{"formula": "BeZnTe2", "sg": "I-42d, no. 122", "xc": "PBEsol", "energy of formation [eV/atom]": -0.37}